[rev-vdW-DF2] reaction Mo(CH₃NCH₂)* → Mo* + CH₃NCH₂* on Si-terminated Mo₅Si₃(110) (remark: this method puts whole depositions too far uphill): reaction energy (each species adsorbed separately) = 0.02 eV
[RPBE//r2SCAN+rVV10] amorphous SiO₂ at a free-OH density of 1.4 nm⁻², reaction Si* + 4 CF3COOH(g) → Si vacancy holding 4 H + Si(CF3COO)4(g) at a top Si atom (originally bonded to 4 O), 1.45 nm² supercell (remark: r2SCAN+rVV10 missed its lab check on which materials etch; a state may be metastable; another Si also takes a fifth neighbour, which the equation doesn't show; one patch of a glass that a learned potential made; the site is in a strained three-membered ring; the surface is metastable, as it has a lower form): overall reaction energy per atom removed = -0.09 eV
[RPBE//rev-vdW-DF2] reaction CoCp(CO)2* → Co(cyclo[CCHCHCHCH])(CO)2* + H* on Co/Si-terminated CoSi(100) precovered with 20.5 Co per nm², supercell area of 1.56 nm² (remark: may include the slab's own magnetism): energy of the transition state relative to the gas-phase reactant = 0.22 eV
[DFT (PBEsol)] cluster of 6 Re atoms on Ir(111), putative global minimum, unreacted with the surface (remark: the same calculation in r2SCAN+rVV10 missed its lab check): binding energy per atom against isolated adatoms (positive if bound) = 1.13 eV, energy to detach one atom as an isolated adatom = 1.58 eV, energy per atom relative to the bulk metal = 1.34 eV, binding energy per atom against free atoms (positive if bound) = 7.44 eV, energy to split into adsorbed clusters of 4 and 2 atoms = 2.50 eV, energy to split into adsorbed clusters of 3 and 3 atoms = 1.98 eV
[B3LYP-D4/C-PCM] second transition state in the aqueous cleavage of the Si-Si bond of SiH2(OH)-SiH3 (a cluster model of silicon) by OH⁻ with N(CH3)4⁺, 3 further explicit waters, etchant at 1 mol/L, its parts already together, associative path; at this point: Si-Si breaks: Si-Si distance (bond to the leaving group) = 3.068 Å, magnitude of the imaginary frequency = 110 cm-1
[r2SCAN meta-GGA] monoclinic ZrO2 [P21/c], vanadium (V, which isn't a vacancy) on Zr's site, net spin 2 μB at charge -1 and 3 μB at charge -2: mass-weighted displacement ΔQ between the charge states (-1/-2) = 2.17 amu^½ Å, largest displacement of an atom between the charge states (-1/-2) = 0.23 Å
[r2SCAN ΔSCF on r2SCAN+rVV10 geometries] pristine (1̄11) facet of m-HfO₂, C atom (bonded to 2 F and C, and to O of the surface) of intact adsorbed hexafluorobutadiene, coverage = 0.76/nm2 (remark: not checked against measurements; at best metastable, as a reacted form is lower): core-level C 1s binding-energy shift (relative to C bonded to 2 F and C in gaseous C4F6) = 0.36 eV, initial-state part of the C 1s shift (relative to C bonded to 2 F and C in gaseous C4F6) = 1.09 eV, final-state (screening) part of the C 1s shift (relative to C bonded to 2 F and C in gaseous C4F6) = -0.73 eV
[r2SCAN+rVV10//rev-vdW-DF2] the reaction SiH3SiHSiH3* → SiH3SiH* + SiH3* on Si/Ti-terminated Ti5Si3(0001) (remark: the same calculation in rev-vdW-DF2 missed its lab check; run without spin, with rev-vdW-DF2's change with spin added; the program warned about an electronic state; the barrier may be far too high, as the top wasn't joined to the reactant; no saddle, as the path falls straight to the products): energy of the proposed path's top above the adsorbed reactant = 0.43 eV
[r2SCAN+rVV10] 2×1-reconstructed (001) face of Si₀.₇₅Ge₀.₂₅ otherwise covered with hydrogen, band of the rock of SiH3 bonded to Si (mixed with the motion of the slab's own bonds; 4 modes per cell) at the reacting site after the step Si2H6(g) → SiH3* + SiH3* (at the two atoms of one dimer (bare Si and bare Si)), 2.4 nm² surface cell (remark: not checked against measurements; the product may have lower forms): infrared intensity (per cell, field normal to the surface) = 1.0 km/mol
[DD-r2SCAN] wurtzite AlN, Zr–O complex (ZrAl–ON), most stable configuration of each charge state (remark: the spin is unsure; not checked against measurements): transition level above valence band (+1/0) = 4.94 eV, pressure coefficient of the transition level's height above the valence band (+1/0) = 6 meV/GPa, pressure coefficient of the transition level's depth below the conduction band (+1/0) = 38 meV/GPa
[r2SCAN meta-GGA] Ge-I, H–Al complex (Hᵢ–Al_Ge), at the measured lattice, charge 0, Cs symmetry, atom: the defect's H, with 1 Ge and 1 Al as neighbours (remark: the cell may be too small): bond angle Ge-H-Al = 150 degrees
[rev-vdW-DF2] the reaction Ni(iPr-amd)2* + H* → Ni(iPr-amd)* + HiPr-amd* on Ni/Si-terminated NiSi(111), HiPr-amd: N,N'-diisopropylacetamidine, iPr-amd: N,N'-diisopropylacetamidinate (remark: this method missed its lab check; the surface itself rearranges): activation barrier from the separately adsorbed reactants = 1.08 eV
[ωB97M-V//r2SCAN+rVV10] bare β-Ga2O3(010), reaction Ga* + 3 HCl(g) + 2 CH3CN(g) → Ga vacancy holding 3 H + GaCl3(CH3CN)2(g) at a top Ga atom (originally bonded to 3 O), 1.37 nm² cell (remark: not checked against measurements; the surface is metastable, as it has a lower form): overall reaction energy per atom removed = -5.03 eV
[HSE06 hybrid DFT] 2H-WS2 [P63/mmc], Ta on W's site next to interstitial H, 2H polytype, at the measured lattice, charge 0, C2v symmetry: mean distance from H to 2 W neighbours (for the defect's H) = 1.833 Å
[HSE06 ΔSCF on r2SCAN geometries] 2H-MoS₂, Ti–F complex (TiMo–FS), 2H polytype, at the measured lattice, charge -1, atom: F with 1 Ti at 2.17 Å, 2 Mo at 2.20 Å and 1 S at 2.77 Å, part of the defect (remark: such values missed their lab check, which had only other elements): core-level F 1s binding-energy shift (relative to F on S's site at charge -1) = 1.63 eV
[ωB97X-D3(BJ)] the gas-phase protolysis TaCl4I + HI → TaCl3I2 + HCl: Ta-Cl distance (reacting bond in the first reactant) = 2.31 Å, Ta-Cl Mayer bond order (reacting bond in the first reactant) = 1.16, Hirshfeld charge on the Ta in the first reactant = 0.54 e, H-I distance (reacting bond in the second reactant) = 1.61 Å, H-I Mayer bond order (reacting bond in the second reactant) = 0.99
[LAK on r2SCAN geometries] amorphous In-Zn oxide (In:Zn = 2:1), O atom (bonded to 2 In and 2 Zn; 3.52 Å from the defect) at an O vacancy holding one H (charge +1; as H on metal; the missing O was bonded to 3 In and 1 Zn; nearest metals In at 2.0 Å, Zn at 2.2 Å, In at 2.2 Å, In at 2.7 Å and Zn at 3.3 Å) (remark: such values missed their lab check; a learned potential made the glass): quadrupole coupling C_Q of ¹⁷O = -0.64 MHz
[binary-encounter-Bethe (BEB) theory on Hartree-Fock orbitals with an ωB97M-V threshold] gaseous InMe(iBu), name: isobutyl(methyl)indium (remark: this method missed its lab check): peak total electron-impact ionization cross section = 18.3 Å²
[harmonic transition-state theory on RPBE//rev-vdW-DF2] surface reaction RuCl₄* → RuCl₃* + Cl* on aluminum-terminated RuAl(100) precovered with 4.7 C₂H₅/nm², supercell area of 1.07 nm² (remark: the layer rearranges into a higher form than its reference, and a lower one may exist; the barrier may be too high, as the path starts above the reactants' lowest state; may be too fast, as any rise to the separated fragments isn't counted): log10 of the forward rate constant in s⁻¹ (200 °C) = 11.4, log10 of the forward rate constant in s⁻¹ (300 °C) = 11.8, log10 of the forward rate constant in s⁻¹ (400 °C) = 12.0
[PBEsol ΔSCF on r2SCAN+rVV10 geometries] bare Mo(110) surface, Cl atom (bonded to 3 Mo of the surface) of reacted SiH3Cl (split into SiH2 (on Mo), H (on Mo) and Cl (on Mo)), coverage = 0.89/nm2 (remark: not checked against measurements; other products may be lower): core-level Cl 2p3/2 binding-energy shift (relative to Cl bonded to Si in gaseous SiH3Cl, after adding the adsorbate-free surface's work function) = -2.11 eV
[harmonic transition-state theory on r2SCAN+rVV10//rev-vdW-DF2] Rh(100): NHNH* → 2 NH* (remark: the same calculation in rev-vdW-DF2 missed its lab check on barriers): log10 of the forward rate constant in s⁻¹ (200 °C) = 4.7, log10 of the forward rate constant in s⁻¹ (300 °C) = 6.2, log10 of the forward rate constant in s⁻¹ (400 °C) = 7.3, log10 of the backward rate constant in s⁻¹ (300 °C, per site at unit coverages) = -5.3, log10 of the reaction probability per collision from the gas (300 °C) = 0.0
[r2SCAN meta-GGA] cubic Y2O3 [Ia-3], interstitial O next to interstitial O, charge -2, C1 symmetry, atom: the defect's O nearest to Y, with 4 Y and 6 O as neighbours: single-atom (Einstein) wavenumber (stiffest axis, with all other atoms held) = 530 cm-1, single-atom (Einstein) wavenumber (middle axis, with all other atoms held) = 505 cm-1, single-atom (Einstein) wavenumber (softest axis, with all other atoms held) = 450 cm-1
[rev-vdW-DF2] SiH₂I₂(ads) → SiH₂I(ads) + I(ads) on Si-terminated Mo₃Si(110) at an I precoverage of 5.9 nm⁻², supercell area of 1.35 nm² (remark: not checked against measurements): reaction energy (each species adsorbed separately) = 1.17 eV
[DD-RSH-CAM] 1T-HfS2 [P-3m1], Ag on Hf's site (remark: a lower state may be missing): lowest stable charge = -3 e